Simulation summary

crystal	space group	system	theory	remark	result
N₂SrTi	P4/nmm	C substitutional on N, site 2a: 0.75 0.25 0	HSE06 hybrid DFT	further charges may be stable	transition level above valence band (+3/-1) 0.65 eV; transition level below conduction band (+3/-1) 1.30 eV
LuRu3O9	P21/m	(010) surface, ending in LuO2.5 (out of LuO3) over 2 O, from the bulk band edges	r2SCAN meta-GGA	-	ionization potential 5.14 eV